Calculated properties

Calculations on GaP (F-43m) with Zn on 1.56% of the Ga sites (3.9×10²⁰ cm⁻³) (periodic array of neutral dopants, at the undoped r2SCAN lattice, no spin-orbit coupling) with TASK on r2SCAN geometries (remark: not checked against measurements) yield an energy of the L valley above the CBM (undoped) of 0.232 eV, a shift of the L-point conduction band valley relative to E$_{C}$ after doping of -0.003 eV, a CBM-referenced Gamma-valley energy of the dopant-free host of 0.797 eV and a doping-induced shift of the Γ valley relative to the conduction band edge of -0.017 eV. Calculations on AlSb:Si (F-43m, N_Si = 2.7×10²⁰ cm⁻³, 1.56% of Al sites) (neutral dopants in a periodic supercell, lattice constants fixed at the undoped r2SCAN+rVV10 values, without SOC) with r2SCAN (remark: not checked against measurements) yield an energy of the L valley above the CBM (undoped) of 0.229 eV and a CBM-referenced Gamma-valley energy of the dopant-free host of 0.626 eV. Calculations on SiGe:Se (F-43m, N_Se = 3.7×10²⁰ cm⁻³, 1.56% of Si sites) (neutral dopants periodically arranged in the ordered alloy, cell fixed to the undoped r2SCAN one, site point group -43m, spin-orbit interaction omitted) with HSE06 on r2SCAN geometries (remark: not checked against measurements; its carriers are neither clearly free nor bound) yield an energy of the L valley above the CBM (undoped) of 0.427 eV. Calculations on GaP:Si (F-43m, N_Si = 7.7×10²⁰ cm⁻³, 3.12% of P sites) (periodic charge-neutral doping, pristine r2SCAN lattice constants, SOC not included) with LAK on r2SCAN geometries (remark: not checked against measurements) yield an energy of the L valley above the CBM (undoped) of 0.230 eV, a shift of the L-point conduction band valley relative to E$_{C}$ after doping of 0.008 eV, a CBM-referenced Gamma-valley energy of the dopant-free host of 0.665 eV and a doping-induced shift of the Γ valley relative to the conduction band edge of 0.078 eV. Calculations on GaAs:Sc (F-43m, N_Sc = 3.4×10²⁰ cm⁻³, 1.56% of Ga sites) (periodic charge-neutral doping, pristine r2SCAN lattice constants, SOC not included) with LAK on r2SCAN geometries (remark: not checked against measurements) yield an energy of the L valley above the CBM (undoped) of 0.271 eV and a shift of the L-point conduction band valley relative to E$_{C}$ after doping of -0.010 eV. Calculations on GaP:S (F-43m, N_S = 7.7×10²⁰ cm⁻³, 3.12% of P sites) (periodic charge-neutral doping, pristine r2SCAN lattice constants, SOC not included) with HSE06 on r2SCAN geometries (remark: not checked against measurements) yield an energy of the L valley above the CBM (undoped) of 0.240 eV, a shift of the L-point conduction band valley relative to E$_{C}$ after doping of 0.047 eV, a CBM-referenced Gamma-valley energy of the dopant-free host of 0.508 eV and a doping-induced shift of the Γ valley relative to the conduction band edge of 0.000 eV.